BaMnCoP2, (100) film, about 8 Å thick, with Cu for the outermost Mn; GGA-PBEsol; N(E) within ~0.2 eV of EF: 0.640 states/eV per atom; DOS spin polarization near EF: -21.72 %; largest local spin magnetic moment μ_spin: 0.773 μ_B
Mo-Pt-Pd compound MoPt3Pd3, (0001)-oriented slab, thickness: approx. 9 Å, indexing: ordered cell, substitution: Cu for outermost Pd; r²SCAN; N(E) within ~0.2 eV of EF: 0.794 states/eV per atom
Ba-Ni-Zn compound Ba2NiZn (R3m, no. 160), (11-20) facet, 8.7 Å thick film; r²SCAN+rVV10; N(E) within ~0.2 eV of EF: 0.748 states/eV per atom
Hf2MoRu (P4/mmm), (110) surface, 4.6 Å film; HSEsol; N(E) within ~0.2 eV of EF: 0.919 states/eV per atom
Hf-Nb-Ga compound HfNb2Ga2 (P4/mbm, no. 127), (100) facet, 7.0 Å thick film; r²SCAN; N(E) within ~0.2 eV of EF: 1.101 states/eV per atom
Nb-Mo-Pt compound Nb6Mo5Pt (Immm, no. 71), (001) facet, 6.8 Å thick film; HSE12; N(E) within ~0.2 eV of EF: 0.615 states/eV per atom
Ta-W-Mo compound Ta2W4Mo (Cm, no. 8); HSE; N(E) within ~0.2 eV of EF: 0.321 states/eV per atom
Hf-Cu-Ga compound Hf2Cu2Ga (P4/mbm, no. 127), (101) facet, 13.2 Å thick film; HISS; N(E) within ~0.2 eV of EF: 0.449 states/eV per atom
Ti-Pt-Au compound TiPtAu, (001)-oriented slab, thickness: approx. 8 Å, indexing: ordered cell, substitution: Ag for outermost Au; HSE; N(E) within ~0.2 eV of EF: 0.586 states/eV per atom
Rh-Pt-Ni-Al compound RhPt2Ni2Al5 (P4/mmm, no. 123), (110) facet, 8.3 Å thick film; HSEsol+SOC; N(E) within ~0.2 eV of EF: 0.282 states/eV per atom
Nb2WTiO8 (Cmmm), (010) surface, 3.4 Å film; HSE; N(E) within ~0.2 eV of EF: 0.288 states/eV per atom
Lu-Zn compound LuZn2 (Imma, no. 74); HISS; N(E) within ~0.2 eV of EF: 0.353 states/eV per atom
In-Au-Sn compound In2Au2Sn (P2_1/m, no. 11), (010) facet, 4.7 Å thick film; GGA-PBEsol; N(E) within ~0.2 eV of EF: 0.675 states/eV per atom
Sr-Mg-Ag compound SrMgAg, (100)-oriented slab, thickness: approx. 8 Å, indexing: ordered cell, substitution: Cu for outermost Ag; DFT-LDA (remark: doubtful); N(E) within ~0.2 eV of EF: 0.572 states/eV per atom
BaMg2Au (Cmcm), (001) surface, 16.8 Å film; PBEsol+D3; N(E) within ~0.2 eV of EF: 0.574 states/eV per atom
Zr6ZnSb2 (P-62m), (10-10) surface, 6.6 Å film; BEEF-vdW; N(E) within ~0.2 eV of EF: 1.479 states/eV per atom
PtTa2S4Se2 (C2/m, no. 12), two-dimensional structure, 1-layer slab; v2-sregTM; N(E) within ~0.2 eV of EF: 0.164 states/eV per atom
Ti3InS6 (R-3); r²SCAN; N(E) within ~0.2 eV of EF: 0.415 states/eV per atom
Zr2VN2 (zirconium vanadium nitride) (C2/m, no. 12), (110) facet, 8.2 Å thick film; GGA-PBEsol; N(E) within ~0.2 eV of EF: 0.618 states/eV per atom
Zr-Ti-Au compound Zr2TiAu (P4/mmm, no. 123), (110) facet, 6.6 Å thick film; HSE; N(E) within ~0.2 eV of EF: 0.840 states/eV per atom
Ti6SnSb2 (titanium tin antimonide) (P-62m, no. 189), (10-10) facet, 18.6 Å thick film; r²SCAN; N(E) within ~0.2 eV of EF: 0.861 states/eV per atom
Zr-Rh-Ga compound Zr3RhGa5 (P-62m, no. 189), (10-10) facet, 17.2 Å thick film; HISS; N(E) within ~0.2 eV of EF: 0.222 states/eV per atom
MgPd6Ag5 (Cmmm), (010) surface, 12.0 Å film; GGA-PBEsol (remark: doubtful); N(E) within ~0.2 eV of EF: 0.391 states/eV per atom
Ni-Zn-Ga compound Ni6ZnGa8 (R-3, no. 148), (10-11) facet, 11.1 Å thick film; HSE; N(E) within ~0.2 eV of EF: 0.291 states/eV per atom
Sr-Nb-Ir compound SrNbIr (P4/nmm, no. 129); DFT-LDA; N(E) within ~0.2 eV of EF: 0.802 states/eV per atom
NbNi4Al5 (P4/mmm), (110) surface, 8.1 Å film; GGA-PBEsol; N(E) within ~0.2 eV of EF: 0.582 states/eV per atom
Sc-Pt-Ni-Ga compound ScPtNiGa (P-6m2, no. 187), (11-20) facet, 8.3 Å thick film; GGA-PBEsol; N(E) within ~0.2 eV of EF: 0.632 states/eV per atom
Sc-Ir-Co-Ni compound Sc4IrCoNi2 (R-3m, no. 166), (11-20) facet, 4.4 Å thick film; GAM; N(E) within ~0.2 eV of EF: 0.783 states/eV per atom
Au3Cu2 (I4/mmm), (110) surface, 4.0 Å film; WC (remark: doubtful); N(E) within ~0.2 eV of EF: 0.332 states/eV per atom
Na2Fe2OSe2 (I4/mmm), (100) surface, 10.0 Å film; GGA-PBEsol; N(E) within ~0.2 eV of EF: 0.586 states/eV per atom; DOS spin polarization near EF: -46.22 %; largest local spin magnetic moment μ_spin: 3.310 μ_B
face-centered cubic palladium; r²SCAN+SOC; N(E) within ~0.2 eV of EF: 2.107 states/eV per atom; average Fermi velocity: 2.906 10⁵ m/s
Co-Ga compound Co3Ga2 (P4/mmm, no. 123), (110) facet, 5.9 Å thick film; GGA-PBEsol; N(E) within ~0.2 eV of EF: 0.910 states/eV per atom; DOS spin polarization near EF: -30.95 %; largest local spin magnetic moment μ_spin: 1.889 μ_B